Ir4Co (R-3m)
functional: PET-OMat-S (machine-learned potential)
bulk elastic modulus: 295 GPa

triclinic KGeTe$_3$ (P$\bar{1}$, #2)
functional: PET-OMat-S (machine-learned potential)
bulk elastic modulus: 11 GPa

rhombohedral Pb$_5$S$_3$Te$_2$ (R$\bar{3}$m, #166)
functional: MACE-MPA-0 (machine-learned potential)
bulk elastic modulus: 43 GPa

tetragonal KNaH$_2$ (P4/mmm, #123)
functional: r2SCAN+D3(BJ)
bulk elastic modulus: 19 GPa

orthorhombic HfTa$_2$WSi$_2$ (Fmm2, #42)
functional: DFT (PBEsol)
bulk elastic modulus: 218 GPa

tetragonal Mg$_2$Zn$_2$S$_3$Se (P4/mmm, #123)
functional: PET-OMat-S (machine-learned potential)
bulk elastic modulus: 74 GPa

rhombohedral Sc$_4$AgIn$_2$Ga (R$\bar{3}$m, #166)
functional: DFT (PBEsol)
bulk elastic modulus: 81 GPa

hexagonal Sr$_3$NiAl$_3$Ge$_2$ (P$\bar{6}$2m, #189)
functional: HISS
bulk elastic modulus: 59 GPa

monoclinic HgZnSTe (Cm, #8)
functional: PET-MAD-S 1.6+D3(BJ) (machine-learned potential)
bulk elastic modulus: 53 GPa

tetragonal Y$_4$Ni$_8$AlGaGe$_6$ (I$\bar{4}$2m, #121)
functional: DFT (PBEsol)
bulk elastic modulus: 136 GPa

FrSeO2F (P21/m)
functional: DFT (PBEsol)
bulk elastic modulus: 10 GPa

monoclinic Ba$_4$Cd$_2$AsP$_3$ (Cm, #8)
functional: PET-OMat-S (machine-learned potential)
bulk elastic modulus: 39 GPa

monoclinic Ru$_2$PdNiSiGe$_3$ (Cm, #8)
functional: PET-OMat-S (machine-learned potential)
bulk elastic modulus: 154 GPa

BeZn2Te2Se (Cm)
functional: r2SCAN meta-GGA
bulk elastic modulus: 57 GPa

monoclinic InAlBP$_3$ (Cm, #8)
functional: PET-OMat-S (machine-learned potential)
bulk elastic modulus: 89 GPa

hexagonal Nb$_7$C$_3$N$_4$ (P$\bar{6}$m2, #187)
functional: PET-OMat-S (machine-learned potential)
bulk elastic modulus: 292 GPa

orthorhombic Co$_3$NiCu$_4$ (Fmm2, #42)
functional: PET-OMat-S (machine-learned potential)
bulk elastic modulus: 168 GPa

orthorhombic CaCu$_4$SbAs (Cmmm, #65)
functional: PET-OMat-S (machine-learned potential)
bulk elastic modulus: 83 GPa

orthorhombic TaNbRu (Fmm2, #42)
functional: DFT (PBEsol)
bulk elastic modulus: 243 GPa

rhombohedral MgPdO$_3$ (R$\bar{3}$, #148)
functional: DFT (PBEsol)
bulk elastic modulus: 170 GPa

Mg3La3PdIn2 (P-62m)
functional: DFT (PBEsol)
bulk elastic modulus: 53 GPa

orthorhombic Mo$_3$CoNi$_2$Si$_3$ (Imm2, #44)
functional: DFT (PBEsol)
bulk elastic modulus: 205 GPa

tetragonal YHfIr$_2$ (P4/mmm, #123)
functional: DFT (PBEsol)
bulk elastic modulus: 172 GPa

Cu6TaVTe8 (P-4m2)
functional: DFT (PBEsol)
bulk elastic modulus: 36 GPa